MnPd3Cu2 intermetallic (Cmmm, #65) / r2SCAN / 3d-projected electron count per Mn site in the occupied bands: 5.4 / mean energy of the filled manganese 3d states measured from the Fermi level: -3.14 eV / 4d-projected electron count per Pd site in the occupied bands: 9.5 / mean energy of the filled palladium 4d states measured from the Fermi level: -2.92 eV / 3d-projected electron count per Cu site in the occupied bands: 9.8 / mean energy of the filled copper 3d states measured from the Fermi level: -2.13 eV
C14H22Cl4N4 (P-1, #2) / r2SCAN+rVV10 / ΔE(VB1–VB2): 0.01 eV
Zr(BH4)4 (P-43m, #215) / r2SCAN+rVV10 / conduction-band density-of-states effective mass: 3.7 mₑ / N_c at room temperature: 1.8e+20 cm⁻³ / energy difference between the first and second conduction bands: 0.00 eV / effective mass of a hole (m*_h): 1.7 mₑ / effective hole mass for density of states calculations: 3.4 mₑ / effective density of states at the valence band edge at room temperature: 1.6e+20 cm⁻³
BaSb2B2O7 (R32, #155) / r2SCAN / stiffness coefficient c11: 184 GPa / stiffness coefficient c12: 70.4 GPa / stiffness coefficient c13: 47.5 GPa / stiffness coefficient c33: 94.5 GPa / stiffness coefficient c44: 22.4 GPa / stiffness coefficient c14: 6.1 GPa
Gd3O4Cl (Cmcm, #63) / r2SCAN / E_f: -3.59 eV per atom
Ba8PtAu2In intermetallic (P2/m, #10) / r2SCAN / ρλ product along the least favorable axis: 50.6 ×10⁻¹⁶ Ω m² / current spin polarization: -16 %
strontium lanthanum molybdenum oxide (SrLaMo2O8) (I-4, #82) / r2SCAN+U / E_f: -2.75 eV per atom
YNiPdIn intermetallic (F-43m, #216) / r2SCAN / color coordinate L*: 82 / a* (CIELAB colour): -9 / b*: 21 / C* value in CIELAB color space: 23